DFT results

Compound & Case & Theory & Remark & Shortest Ir–Ir bond length [Å] & Maximum Ir–Ir bond length [Å] & d(Ir–Cl_ads) [Å] & d(Ir–W_ads) [Å] \\
\hline
(2×2)-O_fcc/Ir(111) at θ_O = 0.25 & surface Ir atom (bonded to 9 Ir, and to Cl and W of the adsorbate; 1.2 Å below the adsorbate-free surface's top heavy atom) beside reacted WOCl4 (split into Cl3OW (on Ir and O) and Cl (on Ir)), adsorbed at an areal density of 0.98/nm² & r2SCAN+rVV10 & other products may be lower & 2.66 & 2.82 & 2.66 & 3.20 \\